Simulation summary

Compound & System & Method & Remark & ⟨ICOHP⟩ of Br–Ga bonds, added Br bound to 1 Ga [eV] & Mean Br-Ga bond order (ICOBI) for added Br bonded to 1 Ga \\
\hline
GaN(10-10), with one OH on each top Ga and one H on each top N, after replacing 1.0 OH per nm² by Br & 0.99 nm² cell & r2SCAN+rVV10 & from a provisional projection & -6.10 & 0.84 \\